Calculated properties

Calculations on one HF molecule in a-SiOCN containing 11 at.% H (Si40O40N18C10H14 cell) (guest stationary in the most stable position of one cell, its centre 1.73 Å from the nearest atom of the empty glass, nearest guest–host pair H–N at 1.68 Å) with r²SCAN+rVV10 (remark: the glass is a bond-switching model; for the intact gas, which may also react with the glass) yield a rigid-host harmonic ω_max of the guest of 2980 1/cm, a 2nd largest harmonic wavenumber of the guest species with the host immobilized of 960 1/cm, a 3rd highest guest harmonic frequency in the frozen-host approximation of 890 1/cm, an ω_harm of the guest (4th highest mode, fixed host) of 210 1/cm, an ω_harm of the guest (5th highest mode, fixed host) of 180 1/cm and an ω_harm of the guest (6th highest mode, fixed host) of 110 1/cm.

With rev-vdW-DF2, we obtain for CH2OH* dissociation into CHOH* and H* on the Si-terminated C49-TiSi2(021) surface (a < c < b) (remark: not checked against measurements) a ΔrE for separately adsorbed species of 0.61 eV.

Calculations on an isolated pair of neutral Ar and Mn atoms (lowest electronic state found, spin-unrestricted) with scalar-relativistic r²SCAN yield a net number of unpaired electrons at 0.2 Å of 1, a net number of unpaired electrons at 0.25 Å of 1, a net number of unpaired electrons at 0.3 Å of 1, a net number of unpaired electrons at 0.35 Å of 1, a net number of unpaired electrons at 0.4 Å of 1 and a net number of unpaired electrons at 0.45 Å of 1.

Calculations on a Nb dopant on a Ru site in B2 ruthenium aluminide in Pm-3m with DFT (PBEsol) (remark: not checked against measurements) yield a relaxation volume of 6.8 Å3, a biaxial strain coefficient of the formation energy, (001) plane, tensile strain positive of -98 meV/% and a slope of defect formation energy vs. axial tensile strain, uniaxial stress in the [100] direction of -33 meV/%.

Calculations on the gas-phase dissociative electron attachment e⁻ + toluene → C7H7 (SMILES Cc1[c]cccc1) + H⁻ with r²SCAN-D4//ωB97X-D3(BJ) (remark: not checked against measurements) yield a reaction threshold energy from thermochemistry at 0 K of 3.88 eV.

With ωB97X-D3(BJ), we obtain for gaseous Si(vinyl)⁺ (singlet, cation of: vinylsilicon) a net atomic charge of silicon in the Hirshfeld scheme of 0.70 e and a vinyl ligand charge (Hirshfeld) of 0.30 e.

Calculations on Pmn21-HfO2 (polar orthorhombic) as a freestanding (011) slab 5 cation layers thick (Miller indices based on a 3.4 × 5.1 × 3.8 Å unit cell, F⁻ adsorption on the positive face and F-for-O substitution on the negative face, 1 of each per 43 Å² surface cell) with r²SCAN+rVV10 (remark: not checked against measurements; it may have no barrier to the lower form; only metastable) yield a mean cation–anion bond length in cation layer 1 (numbered from the positively polarized face) of 2.121 Å, a mean cation–anion bond length in cation layer 2 (numbered from the positively polarized face) of 2.117 Å, a mean cation–anion bond length in cation layer 3 (numbered from the positively polarized face) of 2.126 Å, a mean cation–anion bond length in cation layer 4 (numbered from the positively polarized face) of 2.130 Å and a mean cation–anion bond length in cation layer 5 (numbered from the positively polarized face) of 2.117 Å.

With ωB97M-V/SMD//B3LYP-D4, we obtain for the second transition state in the aqueous cleavage of the Si-O bond of SiF-O at a corner of the cube Si8O12, whose other corners bear H (a cluster model of SiO2) by H3PO4 (3 further explicit waters, etchant at 1 mol/L, associative path; at this point: Si-O breaks and H transfer) a Wiberg bond index (WBI) for the Si-O bond to the departing group of 0.37, an IAO partial charge of the central Si of 1.93 e and a leaving O atom charge (IAO) of -0.89 e.